DFT results

We ran r2SCAN on Mg2Au4CuSn (R-3m) and found that its cell parameter a is 4.579 Å, its lattice parameter c is 23.21 Å, its density is 12.04 g/cm3, its average nearest-neighbour interatomic distance is 2.710 Å and its separation of the closest pair of atoms is 2.677 Å.

We ran r2SCAN on Ga3B2As5 (Imm2) and found that its cell parameter a is 3.728 Å, its lattice parameter b is 18.65 Å and its lattice parameter c is 5.394 Å.

We ran r2SCAN on an As atom occupying a Sb lattice site (8-fold site) in La3TiSb5 (P63/mcm) (substitution level 1/20) and found that its cell parameter a is 9.574 Å, its lattice parameter c is 6.315 Å, its average distance from the dopant site to its 8 nearest neighbors is 3.255 Å and its relative variation of the volume per atom is -0.907 %.

We ran HSE06 on a Cl atom occupying a Se lattice site (site 1 of 2) in MgAg2SiSSe3 (Cm) (substitution level 1/12) and found that its cell parameter a is 8.186 Å, its lattice parameter b is 8.040 Å, its lattice parameter c is 7.193 Å, its mean nearest-neighbor distance dNN of the dopant site is 2.322 Å and its relative variation of the volume per atom is 1.291 %.

We ran HSE06 on PbCd2Te3 (Cm) and found that its cell parameter a is 7.952 Å, its lattice parameter b is 4.591 Å and its lattice parameter c is 23.90 Å.

When Ge substituting for Si in ZrSi2O6 (C2/c) (1 in 8) is calculated with r2SCAN, the cell parameter a is 9.934 Å, the lattice parameter b is 9.222 Å, the lattice parameter c is 5.409 Å, the average distance from the dopant site to its 4 nearest neighbors is 1.737 Å and the relative variation of the volume per atom is 1.213 %.

We ran r2SCAN on a Ti atom occupying a Sb lattice site (6-fold site) in Sb4Te3 (R-3m) (substitution level 1/16) and found that its cell parameter a is 4.293 Å, its lattice parameter c is 43.27 Å, its average distance from the dopant site to its 6 nearest neighbors is 2.887 Å and its relative variation of the volume per atom is -0.870 %.

We ran r2SCAN on Sn4BiTe5 (R-3m) and found that its cell parameter a is 4.603 Å and its lattice parameter c is 53.14 Å.

When a Zn atom occupying a Ga lattice site (site 1 of 3) in Ba2AgGa4Ge3 (C222) (substitution level 1/12) is calculated with r2SCAN, the cell parameter a is 6.594 Å, the lattice parameter b is 6.627 Å, the lattice parameter c is 10.46 Å, the average distance from the dopant site to its 4 nearest neighbors is 2.655 Å and the relative variation of the volume per atom is -0.560 %.

When Ta2V3Ni (R-3m) is calculated with r2SCAN, the cell parameter a is 4.902 Å and the lattice parameter c is 12.41 Å.

When Nb3Mo13 (Amm2) is calculated with r2SCAN, the cell parameter a is 8.975 Å, the lattice parameter b is 6.367 Å and the lattice parameter c is 8.974 Å.

When CuO2 (R-3m) is calculated with r2SCAN+D3(BJ), the cell parameter a is 2.903 Å, the lattice parameter c is 11.93 Å, the density is 5.468 g/cm3, the average nearest-neighbour interatomic distance is 1.919 Å and the average interlayer spacing is 3.976 Å.